{"compound": "amorphous In-Ga-Zn oxide (In:Ga:Zn = 2:3:1)", "system": "O atom (bonded to 1 In and 3 Ga; 3.82 Å from the defect) at interstitial H (charge +1; as a hydroxyl; nearest metals Zn at 2.3 Å, Ga at 2.6 Å, In at 2.6 Å, In at 2.7 Å and Ga at 2.9 Å)", "method": "r²SCAN", "remark": "not checked against measurements; a learned potential made the glass; without the cell's charged background, about 0.2 eV higher per unit of positive charge; with the core hole its sign may differ", "O 1s XPS binding energy shift (initial-state approximation) referenced to the mean of all O sites in the defect-free film [eV]": 0.53, "ΔEB(O 1s, initial state) with respect to the same site in the defect-free cell [eV]": 0.09}
{"compound": "amorphous indium gallium zinc oxide with an atomic ratio of In:Ga:Zn = 1:2:1", "system": "O atom (bonded to 2 Ga and 1 Zn; to 3 Ga and 1 Zn without the defect; 1.68 Å from the defect) at an O vacancy with two H 2.2 and 4.7 Å away (charge +2; as one H on metal and a hydroxyl; the missing O was bonded to 2 In, 1 Ga and 1 Zn; the metals nearest to the vacant site are Zn at 2.0 Å, Ga at 2.1 Å, In at 2.5 Å, In at 2.9 Å and Ga at 3.2 Å)", "method": "r²SCAN", "remark": "not checked against measurements; a learned potential made the glass; without the cell's charged background, about 0.2 eV higher per unit of positive charge; with the core hole its sign may differ", "O 1s XPS binding energy shift (initial-state approximation) referenced to the mean of all O sites in the defect-free film [eV]": 0.43, "ΔEB(O 1s, initial state) with respect to the same site in the defect-free cell [eV]": 0.40}
{"compound": "amorphous Ga-Zn oxide (Ga:Zn = 5:1)", "system": "O atom (bonded to 2 Ga and 1 Zn; 3.44 Å from the defect) at an O vacancy (charge +2; the missing O was bonded to 2 Ga and 1 Zn; nearest metals Ga at 1.6 Å, Ga at 2.4 Å, Zn at 2.8 Å, Ga at 3.4 Å and Ga at 3.6 Å)", "method": "r²SCAN", "remark": "not checked against measurements; a learned potential made the glass; without the cell's charged background, about 0.2 eV higher per unit of positive charge; with the core hole its sign may differ", "O 1s XPS binding energy shift (initial-state approximation) referenced to the mean of all O sites in the defect-free film [eV]": -0.40, "ΔEB(O 1s, initial state) with respect to the same site in the defect-free cell [eV]": -0.04}
{"compound": "amorphous oxide of Ga and Zn in the atomic ratio 1:1", "system": "O atom (bonded to 2 Ga and 1 Zn; 3.24 Å from the defect) at interstitial H (charge +1; as a hydroxyl; nearest metals Ga at 2.4 Å, Zn at 2.6 Å, Zn at 2.6 Å, Ga at 2.6 Å and Zn at 2.7 Å)", "method": "r²SCAN", "remark": "not checked against measurements; a learned potential made the glass; without the cell's charged background, about 0.2 eV higher per unit of positive charge; with the core hole its sign may differ", "O 1s XPS binding energy shift (initial-state approximation) referenced to the mean of all O sites in the defect-free film [eV]": 0.47, "ΔEB(O 1s, initial state) with respect to the same site in the defect-free cell [eV]": 0.03}
{"compound": "amorphous oxide of In and Zn in the atomic ratio 1:3", "system": "O atom (bonded to 4 Zn; 2.98 Å from the defect) at an O vacancy holding one H (charge +1; as H on metal; the missing O was bonded to 2 In and 2 Zn; nearest metals Zn at 1.9 Å, Zn at 2.2 Å, In at 2.4 Å, In at 2.4 Å and Zn at 3.1 Å)", "method": "r²SCAN", "remark": "not checked against measurements; a learned potential made the glass; without the cell's charged background, about 0.2 eV higher per unit of positive charge; with the core hole its sign may differ", "O 1s XPS binding energy shift (initial-state approximation) referenced to the mean of all O sites in the defect-free film [eV]": 0.24, "ΔEB(O 1s, initial state) with respect to the same site in the defect-free cell [eV]": 0.04}
{"compound": "amorphous oxide of In and Zn in the atomic ratio 5:1", "system": "O atom (bonded to 4 In; 3.05 Å from the defect) at interstitial H (charge +1; as a hydroxyl; nearest metals In at 2.7 Å, Zn at 2.7 Å, In at 2.8 Å, In at 2.9 Å and In at 3.2 Å)", "method": "r²SCAN", "remark": "not checked against measurements; a learned potential made the glass; includes a lasting rearrangement of the glass; without the cell's charged background, about 0.2 eV higher per unit of positive charge; with the core hole its sign may differ", "O 1s XPS binding energy shift (initial-state approximation) referenced to the mean of all O sites in the defect-free film [eV]": -0.29, "ΔEB(O 1s, initial state) with respect to the same site in the defect-free cell [eV]": 0.10}
{"compound": "amorphous oxide of In and Ga in the atomic ratio 1:2", "system": "O atom (bonded to 1 In and 2 Ga; 3.88 Å from the defect) at interstitial H (charge +1; as a hydroxyl; nearest metals Ga at 2.4 Å, In at 2.8 Å, Ga at 2.8 Å, In at 3.0 Å and Ga at 3.1 Å)", "method": "r²SCAN", "remark": "not checked against measurements; a learned potential made the glass; without the cell's charged background, about 0.2 eV higher per unit of positive charge; with the core hole its sign may differ", "O 1s XPS binding energy shift (initial-state approximation) referenced to the mean of all O sites in the defect-free film [eV]": 0.21, "ΔEB(O 1s, initial state) with respect to the same site in the defect-free cell [eV]": 0.08}
{"compound": "amorphous oxide of Ga and Zn in the atomic ratio 1:2", "system": "O atom (bonded to 1 Ga and 2 Zn; to 1 Ga and 3 Zn without the defect; 1.45 Å from the defect) at interstitial H (charge -1; as a hydroxyl; nearest metals Zn at 2.2 Å, Zn at 2.4 Å, Zn at 2.5 Å, Zn at 2.6 Å and Zn at 2.7 Å)", "method": "r²SCAN", "remark": "not checked against measurements; a learned potential made the glass; metals trap two of the electrons, and in HSE06 such forms are almost never as stable as charge +1; includes a lasting rearrangement of the glass; without the cell's charged background, about 0.2 eV higher per unit of positive charge; with the core hole its sign may differ", "O 1s XPS binding energy shift (initial-state approximation) referenced to the mean of all O sites in the defect-free film [eV]": -0.36, "ΔEB(O 1s, initial state) with respect to the same site in the defect-free cell [eV]": -0.40}
{"compound": "amorphous In-Ga-Zn oxide (In:Ga:Zn = 1:4:1)", "system": "O atom (bonded to 1 In, 2 Ga and 1 Zn; 2.39 Å from the defect) at an O vacancy holding two H (charge +2; as one H on metal and a hydroxyl; the missing O was bonded to 1 In, 1 Ga and 1 Zn; nearest metals Ga at 2.1 Å, Zn at 2.2 Å, In at 2.7 Å, Ga at 2.8 Å and Zn at 3.1 Å)", "method": "r²SCAN", "remark": "not checked against measurements; a learned potential made the glass; without the cell's charged background, about 0.2 eV higher per unit of positive charge; with the core hole its sign may differ", "O 1s XPS binding energy shift (initial-state approximation) referenced to the mean of all O sites in the defect-free film [eV]": 0.35, "ΔEB(O 1s, initial state) with respect to the same site in the defect-free cell [eV]": 0.39}
{"compound": "amorphous In-Ga-Zn oxide (In:Ga:Zn = 2:1:2)", "system": "O atom (bonded to 1 In, 1 Ga and 2 Zn; 3.78 Å from the defect) at an O vacancy with one H 2.2 Å away (charge -1; as H on metal; the missing O was bonded to 2 In and 1 Zn; the metals nearest to the vacant site are Zn at 1.7 Å, In at 2.0 Å, In at 2.4 Å, Zn at 2.9 Å and Ga at 3.5 Å)", "method": "r²SCAN", "remark": "not checked against measurements; a learned potential made the glass; metals trap two of the electrons, and in HSE06 such forms are almost never as stable as charge +1; without the cell's charged background, about 0.2 eV higher per unit of positive charge; with the core hole its sign may differ", "O 1s XPS binding energy shift (initial-state approximation) referenced to the mean of all O sites in the defect-free film [eV]": 0.06, "ΔEB(O 1s, initial state) with respect to the same site in the defect-free cell [eV]": 0.37}
{"compound": "a-InGaZnO4 (cooling rate 3 K/ps)", "system": "O atom (bonded to 3 In; to 2 In and 1 Ga without the defect; 3.30 Å from the defect) at interstitial H (charge -1; as H on metal; nearest metals Zn at 1.6 Å, Ga at 1.7 Å, Zn at 3.0 Å, Ga at 3.2 Å and In at 3.3 Å)", "method": "r²SCAN", "remark": "not checked against measurements; a learned potential made the glass; usually not the lowest form at this charge; without the cell's charged background, about 0.2 eV higher per unit of positive charge; with the core hole its sign may differ", "O 1s XPS binding energy shift (initial-state approximation) referenced to the mean of all O sites in the defect-free film [eV]": -0.37, "ΔEB(O 1s, initial state) with respect to the same site in the defect-free cell [eV]": 0.02}
{"compound": "amorphous In-Ga oxide (In:Ga = 1:5)", "system": "O atom (bonded to 1 In and 2 Ga; 3.89 Å from the defect) at an O vacancy (charge 0; the missing O was bonded to 1 In and 2 Ga; nearest metals Ga at 1.5 Å, In at 1.8 Å, Ga at 2.3 Å, Ga at 3.2 Å and Ga at 3.4 Å)", "method": "r²SCAN", "remark": "not checked against measurements; a learned potential made the glass; with the core hole its sign may differ", "O 1s XPS binding energy shift (initial-state approximation) referenced to the mean of all O sites in the defect-free film [eV]": -0.46, "ΔEB(O 1s, initial state) with respect to the same site in the defect-free cell [eV]": -0.18}
{"compound": "amorphous Ga2O3 (a-Ga2O3)", "system": "O atom (bonded to 3 Ga; 2.97 Å from the defect) at an O vacancy (charge +2; the missing O was bonded to 3 Ga; nearest metals Ga at 2.0 Å, Ga at 2.2 Å, Ga at 2.6 Å, Ga at 3.1 Å and Ga at 3.4 Å)", "method": "r²SCAN", "remark": "not checked against measurements; a learned potential made the glass; without the cell's charged background, about 0.2 eV higher per unit of positive charge; with the core hole its sign may differ", "O 1s XPS binding energy shift (initial-state approximation) referenced to the mean of all O sites in the defect-free film [eV]": 0.11, "ΔEB(O 1s, initial state) with respect to the same site in the defect-free cell [eV]": 0.04}
{"compound": "amorphous oxide of Ga and Zn in the atomic ratio 2:1", "system": "O atom (bonded to 2 Ga and 1 Zn; 2.75 Å from the defect) (the higher in shift of 2 such) at an O vacancy (charge 0; the missing O was bonded to 3 Ga; nearest metals Ga at 1.4 Å, Ga at 1.6 Å, Ga at 2.0 Å, Zn at 3.4 Å and Ga at 3.5 Å)", "method": "r²SCAN", "remark": "not checked against measurements; a learned potential made the glass; with the core hole its sign may differ", "O 1s XPS binding energy shift (initial-state approximation) referenced to the mean of all O sites in the defect-free film [eV]": -0.33, "ΔEB(O 1s, initial state) with respect to the same site in the defect-free cell [eV]": -0.06}
{"compound": "amorphous oxide of In and Zn in the atomic ratio 1:5", "system": "O atom (bonded to 2 In and 2 Zn; 2.90 Å from the defect) at an O vacancy holding one H (charge +1; as H on metal; the missing O was bonded to 4 Zn; nearest metals Zn at 1.9 Å, Zn at 1.9 Å, Zn at 2.1 Å, Zn at 2.6 Å and Zn at 3.2 Å)", "method": "r²SCAN", "remark": "not checked against measurements; a learned potential made the glass; without the cell's charged background, about 0.2 eV higher per unit of positive charge; with the core hole its sign may differ", "O 1s XPS binding energy shift (initial-state approximation) referenced to the mean of all O sites in the defect-free film [eV]": 0.36, "ΔEB(O 1s, initial state) with respect to the same site in the defect-free cell [eV]": 0.17}
{"compound": "amorphous oxide of In and Zn in the atomic ratio 1:1", "system": "O atom (bonded to 2 In and 2 Zn; 2.82 Å from the defect) at an O vacancy holding one H (charge -1; as H on metal; the missing O was bonded to 3 In; nearest metals In at 2.1 Å, In at 2.2 Å, In at 2.3 Å, Zn at 3.1 Å and Zn at 3.2 Å)", "method": "r²SCAN", "remark": "not checked against measurements; a learned potential made the glass; it may ionize in a larger cell; metals trap two of the electrons, and in HSE06 such forms are almost never as stable as charge +1; without the cell's charged background, about 0.2 eV higher per unit of positive charge; with the core hole its sign may differ", "O 1s XPS binding energy shift (initial-state approximation) referenced to the mean of all O sites in the defect-free film [eV]": 0.04, "ΔEB(O 1s, initial state) with respect to the same site in the defect-free cell [eV]": -0.02}
{"compound": "amorphous In-Ga-Zn oxide (In:Ga:Zn = 3:2:1)", "system": "O atom (bonded to 2 In and 2 Ga; 2.44 Å from the defect) at interstitial H (charge -1; as H on metal; nearest metals Ga at 1.7 Å, Zn at 1.7 Å, Ga at 2.4 Å, In at 2.9 Å and In at 2.9 Å)", "method": "r²SCAN", "remark": "not checked against measurements; a learned potential made the glass; usually not the lowest form at this charge; without the cell's charged background, about 0.2 eV higher per unit of positive charge; with the core hole its sign may differ", "O 1s XPS binding energy shift (initial-state approximation) referenced to the mean of all O sites in the defect-free film [eV]": 0.07, "ΔEB(O 1s, initial state) with respect to the same site in the defect-free cell [eV]": -0.35}
{"compound": "amorphous indium gallium zinc oxide with an atomic ratio of In:Ga:Zn = 10:1:1", "system": "O atom (bonded to 4 In; 3.34 Å from the defect) at an O vacancy (charge 0; the missing O was bonded to 4 In; nearest metals In at 1.7 Å, In at 2.0 Å, In at 2.5 Å, In at 2.9 Å and Zn at 3.7 Å)", "method": "r²SCAN", "remark": "not checked against measurements; a learned potential made the glass; with the core hole its sign may differ", "O 1s XPS binding energy shift (initial-state approximation) referenced to the mean of all O sites in the defect-free film [eV]": -0.16, "ΔEB(O 1s, initial state) with respect to the same site in the defect-free cell [eV]": -0.10}
{"compound": "amorphous indium gallium zinc oxide with an atomic ratio of In:Ga:Zn = 3:1:1", "system": "O atom (bonded to 2 In, 1 Ga and 1 Zn; 3.48 Å from the defect) at an O vacancy (charge 0; the missing O was bonded to 1 In and 2 Ga; nearest metals In at 1.4 Å, Ga at 1.8 Å, Ga at 2.3 Å, In at 3.5 Å and In at 3.5 Å)", "method": "r²SCAN", "remark": "not checked against measurements; a learned potential made the glass; it may ionize in a larger cell; with the core hole its sign may differ", "O 1s XPS binding energy shift (initial-state approximation) referenced to the mean of all O sites in the defect-free film [eV]": -0.23, "ΔEB(O 1s, initial state) with respect to the same site in the defect-free cell [eV]": 0.09}
{"compound": "amorphous indium gallium zinc oxide with an atomic ratio of In:Ga:Zn = 2:1:3", "system": "O atom (of a hydroxyl; neighbours In at 2.15 Å (which has 6 O), In at 2.17 Å (5 O), In at 2.40 Å (6 O); H at 0.994 Å; 0.99 Å from the defect) at interstitial H (charge +1; as a hydroxyl; nearest metals In at 2.6 Å, Ga at 2.6 Å, In at 2.7 Å, In at 3.1 Å and In at 3.2 Å)", "method": "r²SCAN", "remark": "not checked against measurements; a learned potential made the glass; includes a lasting rearrangement of the glass; without the cell's charged background, about 0.2 eV higher per unit of positive charge; with the core hole its sign may differ", "O 1s XPS binding energy shift (initial-state approximation) referenced to the mean of all O sites in the defect-free film [eV]": 0.64, "ΔEB(O 1s, initial state) with respect to the same site in the defect-free cell [eV]": 0.45}
{"compound": "amorphous In-Ga-Zn oxide (In:Ga:Zn = 4:2:3)", "system": "O atom (bonded to 1 In, 1 Ga and 1 Zn; 3.03 Å from the defect) at interstitial H (charge -1; as a hydroxyl; nearest metals Zn at 2.4 Å, In at 2.7 Å, In at 2.8 Å, In at 2.8 Å and Ga at 3.4 Å)", "method": "r²SCAN", "remark": "not checked against measurements; a learned potential made the glass; it may ionize in a larger cell; metals trap two of the electrons, and in HSE06 such forms are almost never as stable as charge +1; includes a lasting rearrangement of the glass; without the cell's charged background, about 0.2 eV higher per unit of positive charge; with the core hole its sign may differ", "O 1s XPS binding energy shift (initial-state approximation) referenced to the mean of all O sites in the defect-free film [eV]": 0.27, "ΔEB(O 1s, initial state) with respect to the same site in the defect-free cell [eV]": 0.11}
{"compound": "amorphous oxide of In and Ga in the atomic ratio 2:1", "system": "O atom (bonded to 2 In and 1 Ga; 2.81 Å from the defect) at an O vacancy holding two H (charge 0; as two H on metals; the missing O was bonded to 2 In and 2 Ga; nearest metals In at 1.9 Å, Ga at 2.1 Å, In at 2.1 Å, Ga at 2.9 Å and Ga at 3.4 Å)", "method": "r²SCAN", "remark": "not checked against measurements; a learned potential made the glass; includes a lasting rearrangement of the glass; with the core hole its sign may differ", "O 1s XPS binding energy shift (initial-state approximation) referenced to the mean of all O sites in the defect-free film [eV]": -0.24, "ΔEB(O 1s, initial state) with respect to the same site in the defect-free cell [eV]": -0.04}
{"compound": "amorphous In2O3 (a-In2O3)", "system": "O atom (bonded to 4 In; 3.57 Å from the defect) at interstitial H (charge -1; as a hydroxyl; nearest metals In at 2.5 Å, In at 2.6 Å, In at 2.8 Å, In at 2.9 Å and In at 3.0 Å)", "method": "r²SCAN", "remark": "not checked against measurements; a learned potential made the glass; it may ionize in a larger cell; metals trap two of the electrons, and in HSE06 such forms are almost never as stable as charge +1; includes a lasting rearrangement of the glass; without the cell's charged background, about 0.2 eV higher per unit of positive charge; with the core hole its sign may differ", "O 1s XPS binding energy shift (initial-state approximation) referenced to the mean of all O sites in the defect-free film [eV]": -0.18, "ΔEB(O 1s, initial state) with respect to the same site in the defect-free cell [eV]": 0.07}
{"compound": "amorphous indium gallium zinc oxide with an atomic ratio of In:Ga:Zn = 2:1:1", "system": "O atom (bonded to 3 In; 3.67 Å from the defect) at two interstitial H from a split H2 (charge 0; as one H on metal and a hydroxyl; the metals nearest to either H are In at 1.7 Å, Zn at 2.5 Å, Ga at 2.6 Å, In at 2.6 Å and Ga at 3.0 Å)", "method": "r²SCAN", "remark": "not checked against measurements; a learned potential made the glass; the structure isn't a minimum in HSE06; with the core hole its sign may differ", "O 1s XPS binding energy shift (initial-state approximation) referenced to the mean of all O sites in the defect-free film [eV]": -0.39, "ΔEB(O 1s, initial state) with respect to the same site in the defect-free cell [eV]": 0.00}